Compound; System; Method; Remark; Quadrupole coupling C_Q of ¹¹⁵In [MHz]; Field-gradient asymmetry η
non-crystalline InGaZnO₄ formed by cooling at 270 kelvin per picosecond; "In atom (with a share of the trapped electrons; neighbours O at 1.99, 2.20 and 2.21 Å; nearest metal Zn at 2.53 Å; 4.02 Å from the defect) at interstitial H (charge -1; as a hydroxyl; nearest metals Zn at 2.1 Å, Ga at 2.3 Å, Ga at 2.5 Å, In at 2.9 Å and In at 3.2 Å)"; r2SCAN; "such values missed their lab check, which had only other elements; a learned potential made the glass; metals trap two of the electrons, and in HSE06 such forms are almost never as stable as charge +1; includes a lasting rearrangement of the glass; the sign means little, as η is near 1"; 367; 1